compound, symmetry, method, electron density-of-states effective mass [m₀], conduction band effective density of states Nc at 300 K [cm⁻³], CB1–CB2 separation [eV], effective mass of a hole (m*h) [m₀], mh* (DOS) [m₀], NV (300 K) [cm⁻³]
Ca₃SnCl₈, No. 166, r2SCAN+rVV10, 3.2, 1.4e+20, 0.55, 2.1, 7.6, 5.3e+20
BaNb₂O₆, No. 55, DFT-r2SCAN, 1.7, 5.4e+19, 0.05, 2.3, 3.1, 1.3e+20